## TaNb3B4 [Cm]
r2SCAN meta-GGA results
B–neighbour distance averaged over the 2 closest atoms: 1.886 Å